Simulation summary

Task: estimate the G0W0@r2SCAN result for MgBa₂B₆O₁₂ (R3̄m).
Answer: calculated excess of the least direct gap over the band gap by G0W0, before the exciton 0.26 eV

Task: estimate the G0W0@r2SCAN result for PbCO₃ (P2₁3).
Answer: calculated excess of the least direct gap over the band gap by G0W0, before the exciton 0.12 eV